Calculated properties

Task: estimate the r2SCAN result for orthorhombic CsAlH2 (Cmcm, #63).
Answer: V/N 23.9 Å^3/atom

Q: What does PET-OMAD-S (machine-learned potential) give for the (010) face of monoclinic MgAg5Ga6 (C2/m, #12) (13.2 Å thin film)?
A: The surface energy γ is 0.82 J m-2.

Q: What does r2SCAN give for a tellurium atom occupying an aluminum lattice site (13-fold site) in triclinic Fe3Al2Si3 (P-1, #2) (1-in-8 replacement) (remark: doubtful)?
A: The net spin magnetisation per cell is 3 μB and the highest spin magnetic moment among all atomic sites is 0.975 μB.

Task: estimate the PBEsol result for a sodium atom occupying a barium lattice site in 2H-BaNiO3 (P6_3/mmc, #194) (1-in-6 replacement).
Answer: substitution energy 4.62 eV

Q: What does r2SCAN give for Sc6NiPt3Cu6 (P-6)?
A: The N(E) within ~0.4 eV of EF is 0.650 states/eV per atom and the alloy formation enthalpy from the P-62m parent compounds Sc3Ni2Cu3 and Sc3Pt2Cu3 is 4.412 meV atom⁻¹.

Task: estimate the LDA result for tetragonal TiNbSb (P4/nmm, #129) (remark: doubtful: it includes the strain energy of another functional's geometry).
Answer: ΔEf -0.32 eV per atom

Q: What does PBEsol give for a neutral arsenic vacancy (site 3 of 5) in orthorhombic GaAl7As8 (Amm2, #38) (64 atoms per supercell)?
A: The net spin magnetisation per cell is 1 μB and the highest spin magnetic moment among all atomic sites is 0.067 μB.

Task: estimate the TM result for a platinum atom occupying a nickel lattice site (site 1 of 3) in monoclinic Fe3Co4Ni5 (P2/m, #10) (1-in-10 replacement) (remark: doubtful: it includes the strain energy of another functional's geometry).
Answer: substitution energy -0.12 eV

Q: What does HSE06 give for a lead atom occupying a tin lattice site in trigonal Ba3TiSn2O9 (P-3m1, #164) (1-in-4 replacement)?
A: The calculated widest DOS gap near the Fermi level EF is 3.260 eV and the calculated highest occupied to lowest unoccupied eigenvalue gap is 3.260 eV.

Task: estimate the vdW-DF2 result for rhombohedral Ba3Cr2S6 (R-3c, #167) (remark: not the ground state).
Answer: calculated widest DOS gap near the Fermi level EF 0.860 eV and calculated highest occupied to lowest unoccupied eigenvalue gap 0.860 eV

Task: estimate the r2SCAN result for an arsenic atom occupying a tellurium lattice site (site 2 of 3) in a sheet of Bi2Te3 (1-in-18 replacement).
Answer: E_vac − EF 5.35 eV

Task: estimate the r2SCAN result for a neutral Zn vacancy in V3Zn2N (P4132) (24-atom cell, from the pure elements).
Answer: defect formation energy 2.25 eV